Simulation summary

otherwise H-covered Si(001)-2×1, band of the Ge-Si stretch of SiH3 bonded to Ge (one mode per cell) at the reacting site after the step SiH3CH3(g) → SiH3* + CH3* (at neighbouring atoms of two dimers in one row (bare Ge and bare Ge)), 2.4 nm² cell by rev-vdW-DF2 (remark: the product may have lower forms) → average bond length for the stretching mode 2.390 angstrom
α-cristobalite SiO2(101) with 4.9 single silanols per nm², band of the Si-O stretch of OH bonded to Si (mixed with the motion of the slab's own bonds; one mode per cell) at the reacting site after the step O-HfCl3* + NH3 → O-HfCl2(NH2)* + HCl (earlier: HfCl4 binds at O-H and loses Cl as HCl), 1.6 nm² cell by r2SCAN+rVV10 (remark: the product may have lower forms) → average bond length for the stretching mode 1.611 angstrom, Cartesian spring constant between the bonded atoms along the internuclear axis 28.6 eV/Å², portion of the band attributable to the stated motion 77 %